Task: estimate the r2SCAN result for Li$_{5}$ThP$_{3}$ in Cmcm.
Answer: mean Bader effective charge Q$_{B}$ of Li 0.86 e, mean Bader effective charge Q$_{B}$ of Th 2.05 e and mean Bader effective charge Q$_{B}$ of P -2.11 e

Task: estimate the r2SCAN result for MgIn2 in Cmcm.
Answer: average volume per atom 24.3 Å³/atom

Task: estimate the r2SCAN result for La3O3S in R-3.
Answer: electron DOS mass m$_{de}$ 1.3 m_e, effective density of states in the conduction band at room temperature 3.7e+19 per cm³, energy separation between the two lowest conduction bands 0.04 eV, m$_{h}$* 4.1 m_e, hole density-of-states effective mass 9.5 m_e and effective density of states at the valence band edge at room temperature 7.3e+20 per cm³

Task: estimate the r2SCAN result for HfTi$_{2}$Bi in P4/mmm.
Answer: electric field gradient (EFG) V$_{zz}$ at hafnium nuclei 22.8 ×10²¹ V/m², Hf quadrupolar asymmetry parameter η$_{Q}$ 0.00, Hf quadrupolar coupling magnitude 1860 MHz, max. NQR freq. (Hf) 399 MHz, electric field gradient (EFG) V$_{zz}$ at titanium nuclei -2.19 ×10²¹ V/m² and Ti quadrupolar asymmetry parameter η$_{Q}$ 0.00

Task: estimate the r2SCAN result for NiPd5Cu2 in Pbam.
Answer: electron occupation of the 3d subshell per nickel atom 8.6, occupied Ni 3d band centre relative to E$_{F}$ -2.23 eV, electron occupation of the 4d subshell per palladium atom 9.4, occupied Pd 4d band centre relative to E$_{F}$ -2.66 eV, electron occupation of the 3d subshell per copper atom 9.8 and occupied Cu 3d band centre relative to E$_{F}$ -2.14 eV

Q: What does r2SCAN give for MgPd$_{2}$In$_{3}$ in Cmcm?
A: The intensity reflection coefficient at 450 nm is 65 %, the intensity reflection coefficient at 550 nm is 64 %, the intensity reflection coefficient at 633 nm is 67 % and the intensity reflection coefficient at 650 nm is 68 %.

Task: estimate the r2SCAN+rVV10 shifted to the HSE06 gap result for C10H13ClN3O3P in P-1.
Answer: n (λ = 589 nm, E at 31° to a) 1.54, 589 nm refractive index along an indicatrix axis inclined at 44° to b 1.79 and principal index of refraction at λ = 589 nm with vibration direction 43° from c 1.93

Task: estimate the r2SCAN result for MgCu$_{2}$Si$_{2}$ in I4/mmm.
Answer: wavelength of the dip in R(λ) 660 nm and minimum reflectance of the dip 37 %